Calculated properties

## ScAl(BO3)2 (R-3), temperature: 300, grain: 20
DFT-r2SCAN results
phonon thermal conductivity κ_ph in the direction where it is highest, from the Boltzmann equation with r2SCAN at room temperature: 21.87 W m⁻¹ K⁻¹
r2SCAN-BTE orientationally averaged lattice thermal conductivity at room temperature in the isotopically pure limit: 21.05 W m⁻¹ K⁻¹
relative weight of four-phonon processes in the scattering of heat-conducting phonons at room temperature (r2SCAN Boltzmann transport): 3.0 %
r2SCAN BTE mean free path Λ_50 at 50% thermal conductivity accumulation at room temperature: 42.5 nm
phononic thermal conductivity κ_ph parallel to the crystallographic a axis at room temperature from the BTE at the r2SCAN level: 21.87 W m⁻¹ K⁻¹
lattice contribution to the thermal conductivity along b at room temperature (Boltzmann transport, r2SCAN meta-GGA): 21.87 W m⁻¹ K⁻¹

## KCaSiS3 (C2/m), temperature: 300
DFT-r2SCAN results
phonon thermal conductivity κ_ph in the direction where it is highest, from the Boltzmann equation with r2SCAN at room temperature: 2.51 W m⁻¹ K⁻¹
r2SCAN-BTE orientationally averaged lattice thermal conductivity at room temperature in the isotopically pure limit: 2.10 W m⁻¹ K⁻¹
relative weight of four-phonon processes in the scattering of heat-conducting phonons at room temperature (r2SCAN Boltzmann transport): 7.6 %
r2SCAN BTE mean free path Λ_50 at 50% thermal conductivity accumulation at room temperature: 13.4 nm
phononic thermal conductivity κ_ph parallel to the crystallographic a axis at room temperature from the BTE at the r2SCAN level: 2.28 W m⁻¹ K⁻¹
lattice contribution to the thermal conductivity along b at room temperature (Boltzmann transport, r2SCAN meta-GGA): 2.51 W m⁻¹ K⁻¹

## Mg4Zr13O30 (P-1), temperature: 300
DFT-r2SCAN results
phonon thermal conductivity κ_ph in the direction where it is highest, from the Boltzmann equation with r2SCAN at room temperature: 1.74 W m⁻¹ K⁻¹
r2SCAN-BTE orientationally averaged lattice thermal conductivity at room temperature in the isotopically pure limit: 1.50 W m⁻¹ K⁻¹
relative weight of four-phonon processes in the scattering of heat-conducting phonons at room temperature (r2SCAN Boltzmann transport): 17.9 %
r2SCAN BTE mean free path Λ_50 at 50% thermal conductivity accumulation at room temperature: 2.0 nm
phononic thermal conductivity κ_ph parallel to the crystallographic a axis at room temperature from the BTE at the r2SCAN level: 1.54 W m⁻¹ K⁻¹
lattice contribution to the thermal conductivity along b at room temperature (Boltzmann transport, r2SCAN meta-GGA): 1.65 W m⁻¹ K⁻¹

## CuInCr4S8 (F-43m), temperature: 300
DFT-r2SCAN results
remark: without scattering by spins
phonon thermal conductivity κ_ph in the direction where it is highest, from the Boltzmann equation with r2SCAN at room temperature: 12.47 W m⁻¹ K⁻¹
r2SCAN-BTE orientationally averaged lattice thermal conductivity at room temperature in the isotopically pure limit: 12.54 W m⁻¹ K⁻¹
phononic thermal conductivity κ_ph parallel to the crystallographic a axis at room temperature from the BTE at the r2SCAN level: 12.47 W m⁻¹ K⁻¹
lattice contribution to the thermal conductivity along b at room temperature (Boltzmann transport, r2SCAN meta-GGA): 12.47 W m⁻¹ K⁻¹
c-axis κ_lat at room temperature from first-principles Boltzmann transport (r²SCAN): 12.47 W m⁻¹ K⁻¹

## Cu3CoAl2O6 (C2/m), temperature: 300
DFT-r2SCAN results
phonon thermal conductivity κ_ph in the direction where it is highest, from the Boltzmann equation with r2SCAN at room temperature: 92.42 W m⁻¹ K⁻¹
r2SCAN-BTE orientationally averaged lattice thermal conductivity at room temperature in the isotopically pure limit: 64.85 W m⁻¹ K⁻¹
relative weight of four-phonon processes in the scattering of heat-conducting phonons at room temperature (r2SCAN Boltzmann transport): 8.8 %
r2SCAN BTE mean free path Λ_50 at 50% thermal conductivity accumulation at room temperature: 155.8 nm
phononic thermal conductivity κ_ph parallel to the crystallographic a axis at room temperature from the BTE at the r2SCAN level: 50.65 W m⁻¹ K⁻¹
lattice contribution to the thermal conductivity along b at room temperature (Boltzmann transport, r2SCAN meta-GGA): 48.46 W m⁻¹ K⁻¹

## BeSnP2 (I-42d), temperature: 300
DFT-r2SCAN results
phonon thermal conductivity κ_ph in the direction where it is highest, from the Boltzmann equation with r2SCAN at room temperature: 36.96 W m⁻¹ K⁻¹
r2SCAN-BTE orientationally averaged lattice thermal conductivity at room temperature in the isotopically pure limit: 42.26 W m⁻¹ K⁻¹
relative weight of four-phonon processes in the scattering of heat-conducting phonons at room temperature (r2SCAN Boltzmann transport): 6.6 %
r2SCAN BTE mean free path Λ_50 at 50% thermal conductivity accumulation at room temperature: 437.7 nm
phononic thermal conductivity κ_ph parallel to the crystallographic a axis at room temperature from the BTE at the r2SCAN level: 36.96 W m⁻¹ K⁻¹
lattice contribution to the thermal conductivity along b at room temperature (Boltzmann transport, r2SCAN meta-GGA): 36.96 W m⁻¹ K⁻¹

## GeSi3O8 (P3221)
DFT-r2SCAN results
phonon thermal conductivity κ_ph in the direction where it is highest, from the Boltzmann equation with r2SCAN at room temperature: 7.43 W m⁻¹ K⁻¹

## Be2PoTe (I-42d), temperature: 300
r2SCAN+rVV10 results
phonon thermal conductivity κ_ph in the direction where it is highest, from the Boltzmann equation with r2SCAN at room temperature: 29.78 W m⁻¹ K⁻¹
r2SCAN-BTE orientationally averaged lattice thermal conductivity at room temperature in the isotopically pure limit: 34.60 W m⁻¹ K⁻¹
relative weight of four-phonon processes in the scattering of heat-conducting phonons at room temperature (r2SCAN Boltzmann transport): 7.5 %
r2SCAN BTE mean free path Λ_50 at 50% thermal conductivity accumulation at room temperature: 162.4 nm
phononic thermal conductivity κ_ph parallel to the crystallographic a axis at room temperature from the BTE at the r2SCAN level: 29.78 W m⁻¹ K⁻¹
lattice contribution to the thermal conductivity along b at room temperature (Boltzmann transport, r2SCAN meta-GGA): 29.78 W m⁻¹ K⁻¹

## Gd3AsO3 (C2/m), temperature: 300
DFT-r2SCAN results
remark: without scattering by spins
phonon thermal conductivity κ_ph in the direction where it is highest, from the Boltzmann equation with r2SCAN at room temperature: 4.07 W m⁻¹ K⁻¹
r2SCAN-BTE orientationally averaged lattice thermal conductivity at room temperature in the isotopically pure limit: 2.75 W m⁻¹ K⁻¹
phononic thermal conductivity κ_ph parallel to the crystallographic a axis at room temperature from the BTE at the r2SCAN level: 2.26 W m⁻¹ K⁻¹
lattice contribution to the thermal conductivity along b at room temperature (Boltzmann transport, r2SCAN meta-GGA): 4.07 W m⁻¹ K⁻¹
c-axis κ_lat at room temperature from first-principles Boltzmann transport (r²SCAN): 1.96 W m⁻¹ K⁻¹

## B2O3-II, temperature: 300
DFT-r2SCAN results
phonon thermal conductivity κ_ph in the direction where it is highest, from the Boltzmann equation with r2SCAN at room temperature: 117.59 W m⁻¹ K⁻¹
r2SCAN-BTE orientationally averaged lattice thermal conductivity at room temperature in the isotopically pure limit: 112.51 W m⁻¹ K⁻¹
relative weight of four-phonon processes in the scattering of heat-conducting phonons at room temperature (r2SCAN Boltzmann transport): 2.2 %
r2SCAN BTE mean free path Λ_50 at 50% thermal conductivity accumulation at room temperature: 163.7 nm
phononic thermal conductivity κ_ph parallel to the crystallographic a axis at room temperature from the BTE at the r2SCAN level: 117.59 W m⁻¹ K⁻¹
lattice contribution to the thermal conductivity along b at room temperature (Boltzmann transport, r2SCAN meta-GGA): 98.38 W m⁻¹ K⁻¹
experimental value: B2O3 (amorphous): thermal conductivity 0.58 W/(m K) (300 K)

## CuTaWSe4 (Pmn21), temperature: 300
DFT-r2SCAN results
phonon thermal conductivity κ_ph in the direction where it is highest, from the Boltzmann equation with r2SCAN at room temperature: 13.06 W m⁻¹ K⁻¹
r2SCAN-BTE orientationally averaged lattice thermal conductivity at room temperature in the isotopically pure limit: 9.85 W m⁻¹ K⁻¹
relative weight of four-phonon processes in the scattering of heat-conducting phonons at room temperature (r2SCAN Boltzmann transport): 5.0 %
r2SCAN BTE mean free path Λ_50 at 50% thermal conductivity accumulation at room temperature: 131.6 nm
phononic thermal conductivity κ_ph parallel to the crystallographic a axis at room temperature from the BTE at the r2SCAN level: 13.06 W m⁻¹ K⁻¹
lattice contribution to the thermal conductivity along b at room temperature (Boltzmann transport, r2SCAN meta-GGA): 12.44 W m⁻¹ K⁻¹

## Cs2PbGe (I-42d)
DFT-r2SCAN results
phonon thermal conductivity κ_ph in the direction where it is highest, from the Boltzmann equation with r2SCAN at room temperature: 0.20 W m⁻¹ K⁻¹

## CuBe2GaSe4 (I-42m)
DFT-r2SCAN results
phonon thermal conductivity κ_ph in the direction where it is highest, from the Boltzmann equation with r2SCAN at room temperature: 17.82 W m⁻¹ K⁻¹

## Al6TeO12 (P-31c), temperature: 300
DFT-r2SCAN results
phonon thermal conductivity κ_ph in the direction where it is highest, from the Boltzmann equation with r2SCAN at room temperature: 19.39 W m⁻¹ K⁻¹
r2SCAN-BTE orientationally averaged lattice thermal conductivity at room temperature in the isotopically pure limit: 19.40 W m⁻¹ K⁻¹
relative weight of four-phonon processes in the scattering of heat-conducting phonons at room temperature (r2SCAN Boltzmann transport): 1.8 %
r2SCAN BTE mean free path Λ_50 at 50% thermal conductivity accumulation at room temperature: 74.9 nm
phononic thermal conductivity κ_ph parallel to the crystallographic a axis at room temperature from the BTE at the r2SCAN level: 19.07 W m⁻¹ K⁻¹
lattice contribution to the thermal conductivity along b at room temperature (Boltzmann transport, r2SCAN meta-GGA): 19.07 W m⁻¹ K⁻¹

## ScIn(BO3)2 (R-3)
DFT-r2SCAN results
phonon thermal conductivity κ_ph in the direction where it is highest, from the Boltzmann equation with r2SCAN at room temperature: 14.70 W m⁻¹ K⁻¹

## Zr2(BO4)(PO4) (I-4m2), temperature: 300
DFT-r2SCAN results
phonon thermal conductivity κ_ph in the direction where it is highest, from the Boltzmann equation with r2SCAN at room temperature: 19.11 W m⁻¹ K⁻¹
r2SCAN-BTE orientationally averaged lattice thermal conductivity at room temperature in the isotopically pure limit: 16.97 W m⁻¹ K⁻¹
relative weight of four-phonon processes in the scattering of heat-conducting phonons at room temperature (r2SCAN Boltzmann transport): 4.0 %
r2SCAN BTE mean free path Λ_50 at 50% thermal conductivity accumulation at room temperature: 79.1 nm
phononic thermal conductivity κ_ph parallel to the crystallographic a axis at room temperature from the BTE at the r2SCAN level: 15.56 W m⁻¹ K⁻¹
lattice contribution to the thermal conductivity along b at room temperature (Boltzmann transport, r2SCAN meta-GGA): 15.56 W m⁻¹ K⁻¹